Sc₄RhIr₃ (#139) by r2SCAN → 3d orbital population per Sc atom (occupied states) 1.8, normalized first moment of the occupied Sc 3d projected density of states about EF -3.02 eV, 4d orbital population per Rh atom (occupied states) 8.4, normalized first moment of the occupied Rh 4d projected density of states about EF -2.95 eV, 5d orbital population per Ir atom (occupied states) 8.1, normalized first moment of the occupied Ir 5d projected density of states about EF -3.19 eV
Ba₂Pd₃ZnSn₄ (#115) by r2SCAN → 5p orbital population per Ba atom (occupied states) 6.0, normalized first moment of the occupied Ba 5p projected density of states about EF -13.43 eV, 4d orbital population per Pd atom (occupied states) 9.4, normalized first moment of the occupied Pd 4d projected density of states about EF -3.07 eV, 3d orbital population per Zn atom (occupied states) 10, normalized first moment of the occupied Zn 3d projected density of states about EF -7.44 eV
hilgardite-type Pb₂B₅O₉Br by r2SCAN → 2p orbital population per O atom (occupied states) 4.9, DOS-weighted average of E − E_VBM over occupied O 2p states -3.40 eV, 4p orbital population per Br atom (occupied states) 5.4, DOS-weighted average of E − E_VBM over occupied Br 4p states -1.63 eV
In₂ZrF₁₁ (#72) by r2SCAN → 2p orbital population per F atom (occupied states) 5.5, DOS-weighted average of E − E_VBM over occupied F 2p states -1.72 eV
C₁₂H₁₆N₆O₂₀Zn (#2) by r2SCAN+rVV10 → 2p orbital population per N atom (occupied states) 1.8, DOS-weighted average of E − E_VBM over occupied N 2p states -7.88 eV, 1s orbital population per H atom (occupied states) 0.4, DOS-weighted average of E − E_VBM over occupied H 1s states -6.93 eV
Fr₂LiBiBr₆ (#225) by r2SCAN+rVV10 → 6s orbital population per Bi atom (occupied states) 2.0, DOS-weighted average of E − E_VBM over occupied Bi 6s states -9.27 eV, 6p orbital population per Bi atom (occupied states) 2.0, 4p orbital population per Br atom (occupied states) 5.6, DOS-weighted average of E − E_VBM over occupied Br 4p states -1.29 eV
V₃Cr₂Ga (#123) by r2SCAN → 3d orbital population per V atom (occupied states) 3.9, normalized first moment of the occupied V 3d projected density of states about EF -1.72 eV, 3d orbital population per Cr atom (occupied states) 5.2, normalized first moment of the occupied Cr 3d projected density of states about EF -1.75 eV, 4s orbital population per Ga atom (occupied states) 1.2, normalized first moment of the occupied Ga 4s projected density of states about EF -7.15 eV
La2IrB10 (Pbam) by r2SCAN → 2p orbital population per B atom (occupied states) 2.4, normalized first moment of the occupied B 2p projected density of states about EF -5.02 eV
YInGa₂I₆ (#146) by r2SCAN+rVV10 → 4p orbital population per Ga atom (occupied states) 1.1, 5p orbital population per I atom (occupied states) 5.2, DOS-weighted average of E − E_VBM over occupied I 5p states -2.56 eV
LaRhAl (#57) by r2SCAN → 5d orbital population per La atom (occupied states) 2.2, normalized first moment of the occupied La 5d projected density of states about EF -2.26 eV, 4f orbital population per La atom (occupied states) 0.2, normalized first moment of the occupied La 4f projected density of states about EF -1.82 eV, 4d orbital population per Rh atom (occupied states) 8.4, normalized first moment of the occupied Rh 4d projected density of states about EF -2.59 eV
GeTeCl (P-1) by r2SCAN+rVV10 → 4s orbital population per Ge atom (occupied states) 1.8, DOS-weighted average of E − E_VBM over occupied Ge 4s states -7.47 eV, 4p orbital population per Ge atom (occupied states) 2.0, 5s orbital population per Te atom (occupied states) 1.8, DOS-weighted average of E − E_VBM over occupied Te 5s states -11.48 eV, 5p orbital population per Te atom (occupied states) 3.9
Zr₂RuAl₃ (#194) by r2SCAN → 4d orbital population per Zr atom (occupied states) 3.0, normalized first moment of the occupied Zr 4d projected density of states about EF -1.86 eV, 4d orbital population per Ru atom (occupied states) 7.4, normalized first moment of the occupied Ru 4d projected density of states about EF -2.50 eV, 3p orbital population per Al atom (occupied states) 2.3, normalized first moment of the occupied Al 3p projected density of states about EF -3.32 eV
LaMgIn₂ (#123) by r2SCAN → 5p orbital population per In atom (occupied states) 2.2, normalized first moment of the occupied In 5p projected density of states about EF -1.92 eV
BiAlTeO₆ (#163) by r2SCAN → 6s orbital population per Bi atom (occupied states) 1.9, DOS-weighted average of E − E_VBM over occupied Bi 6s states -8.24 eV, 6p orbital population per Bi atom (occupied states) 1.2, DOS-weighted average of E − E_VBM over occupied Bi 6p states -4.37 eV, 3p orbital population per Al atom (occupied states) 0.6, DOS-weighted average of E − E_VBM over occupied Al 3p states -4.48 eV
RbPu(SO4)2 (P2/c) by r2SCAN+U → 3p orbital population per S atom (occupied states) 1.2, DOS-weighted average of E − E_VBM over occupied S 3p states -8.25 eV, 2p orbital population per O atom (occupied states) 4.8, DOS-weighted average of E − E_VBM over occupied O 2p states -4.95 eV
NaMg₄Pd₅ (#123) by r2SCAN → 4d orbital population per Pd atom (occupied states) 9.7, normalized first moment of the occupied Pd 4d projected density of states about EF -3.02 eV
Mn2Co2GaGe (Pmc21) by r2SCAN → 3d orbital population per Mn atom (occupied states) 5.7, normalized first moment of the occupied Mn 3d projected density of states about EF -2.73 eV, 3d orbital population per Co atom (occupied states) 8.0, normalized first moment of the occupied Co 3d projected density of states about EF -2.01 eV, 4s orbital population per Ga atom (occupied states) 1.3, normalized first moment of the occupied Ga 4s projected density of states about EF -7.52 eV
CrZrSbO₆ (#102) by r2SCAN+U → 5p orbital population per Sb atom (occupied states) 1.0, DOS-weighted average of E − E_VBM over occupied Sb 5p states -5.33 eV, 2p orbital population per O atom (occupied states) 5.0, DOS-weighted average of E − E_VBM over occupied O 2p states -3.03 eV
RbCaScCl₆ (#163) by r2SCAN+rVV10 → 4p orbital population per Rb atom (occupied states) 6.0, DOS-weighted average of E − E_VBM over occupied Rb 4p states -7.97 eV, 3d orbital population per Sc atom (occupied states) 1.5, 3p orbital population per Cl atom (occupied states) 5.6, DOS-weighted average of E − E_VBM over occupied Cl 3p states -0.96 eV
V₂Co₃Ga₃ (#71) by r2SCAN → 3d orbital population per V atom (occupied states) 4.0, normalized first moment of the occupied V 3d projected density of states about EF -1.78 eV, 3d orbital population per Co atom (occupied states) 7.9, normalized first moment of the occupied Co 3d projected density of states about EF -2.04 eV, 4s orbital population per Ga atom (occupied states) 1.1, normalized first moment of the occupied Ga 4s projected density of states about EF -7.63 eV
TaO2Br (Cmcm) by r2SCAN+rVV10 → 5d orbital population per Ta atom (occupied states) 2.4, DOS-weighted average of E − E_VBM over occupied Ta 5d states -4.49 eV, 2p orbital population per O atom (occupied states) 4.8, DOS-weighted average of E − E_VBM over occupied O 2p states -3.76 eV, 4p orbital population per Br atom (occupied states) 5.3, DOS-weighted average of E − E_VBM over occupied Br 4p states -1.51 eV
CuAuIn2 (Amm2) by r2SCAN → 3d orbital population per Cu atom (occupied states) 9.7, normalized first moment of the occupied Cu 3d projected density of states about EF -3.02 eV, 5d orbital population per Au atom (occupied states) 9.6, normalized first moment of the occupied Au 5d projected density of states about EF -5.21 eV, 5s orbital population per In atom (occupied states) 1.3, normalized first moment of the occupied In 5s projected density of states about EF -5.16 eV
Cs₃Rh₂F₉ (#194) by r2SCAN → 5p orbital population per Cs atom (occupied states) 6.0, DOS-weighted average of E − E_VBM over occupied Cs 5p states -6.81 eV, 4d orbital population per Rh atom (occupied states) 7.1, DOS-weighted average of E − E_VBM over occupied Rh 4d states -2.18 eV, 2p orbital population per F atom (occupied states) 5.6, DOS-weighted average of E − E_VBM over occupied F 2p states -4.26 eV
GdB₆ (#221) by r2SCAN → 5d orbital population per Gd atom (occupied states) 1.6, normalized first moment of the occupied Gd 5d projected density of states about EF -4.78 eV, 4f orbital population per Gd atom (occupied states) 7.1, normalized first moment of the occupied Gd 4f projected density of states about EF -6.23 eV, 2p orbital population per B atom (occupied states) 2.5, normalized first moment of the occupied B 2p projected density of states about EF -6.08 eV
andalusite (Al₂SiO₅) by r2SCAN → 3p orbital population per Al atom (occupied states) 0.7, DOS-weighted average of E − E_VBM over occupied Al 3p states -4.01 eV, 3p orbital population per Si atom (occupied states) 0.9, DOS-weighted average of E − E_VBM over occupied Si 3p states -4.74 eV, 2p orbital population per O atom (occupied states) 5.2, DOS-weighted average of E − E_VBM over occupied O 2p states -3.00 eV
CsRbMnCl₄ (#11) by r2SCAN+U+rVV10 → 5p orbital population per Cs atom (occupied states) 6.0, DOS-weighted average of E − E_VBM over occupied Cs 5p states -6.78 eV, 4p orbital population per Rb atom (occupied states) 6.0, DOS-weighted average of E − E_VBM over occupied Rb 4p states -9.43 eV, 3d orbital population per Mn atom (occupied states) 5.2, DOS-weighted average of E − E_VBM over occupied Mn 3d states -2.53 eV
Ba₃NiZn₂ (#62) by r2SCAN → 5p orbital population per Ba atom (occupied states) 6.0, normalized first moment of the occupied Ba 5p projected density of states about EF -14.32 eV, 3d orbital population per Ni atom (occupied states) 9.2, normalized first moment of the occupied Ni 3d projected density of states about EF -1.48 eV, 3d orbital population per Zn atom (occupied states) 10, normalized first moment of the occupied Zn 3d projected density of states about EF -7.35 eV
Y₂NbPt₃Si₄ (#115) by r2SCAN → 3p orbital population per Si atom (occupied states) 2.9, normalized first moment of the occupied Si 3p projected density of states about EF -3.97 eV
C₁₁H₁₅N₃O₃ (#2) by r2SCAN+rVV10 → 2p orbital population per C atom (occupied states) 2.6, DOS-weighted average of E − E_VBM over occupied C 2p states -5.46 eV, 1s orbital population per H atom (occupied states) 0.6, DOS-weighted average of E − E_VBM over occupied H 1s states -5.67 eV, 2p orbital population per O atom (occupied states) 4.6, DOS-weighted average of E − E_VBM over occupied O 2p states -4.09 eV
Cr3Pd12In (P4/mmm) by r2SCAN → 5p orbital population per In atom (occupied states) 1.9, normalized first moment of the occupied In 5p projected density of states about EF -3.77 eV
C19H14NP (P-1) by r2SCAN+rVV10 → 2p orbital population per C atom (occupied states) 2.9, DOS-weighted average of E − E_VBM over occupied C 2p states -4.74 eV, 1s orbital population per H atom (occupied states) 0.7, DOS-weighted average of E − E_VBM over occupied H 1s states -5.82 eV, 3p orbital population per P atom (occupied states) 2.8, DOS-weighted average of E − E_VBM over occupied P 3p states -2.75 eV
N2H3I3 (P21/m) by r2SCAN+rVV10 → 2p orbital population per N atom (occupied states) 3.9, DOS-weighted average of E − E_VBM over occupied N 2p states -5.40 eV, 1s orbital population per H atom (occupied states) 0.4, DOS-weighted average of E − E_VBM over occupied H 1s states -7.97 eV, 5p orbital population per I atom (occupied states) 4.7, DOS-weighted average of E − E_VBM over occupied I 5p states -2.37 eV